revTPSS predicts that Nb2RuB2 [P4/mnc] has a formation energy of -0.70 eV per atom.
r2SCAN gives Co8Si [I4/mmm] a formation energy of -0.05 eV per atom.
HSE06 predicts that Sc2TiO5 [Cmc21] has a formation energy of -3.55 eV per atom.
r2SCAN gives MnZr2N3 [Immm] a formation energy of -1.45 eV per atom.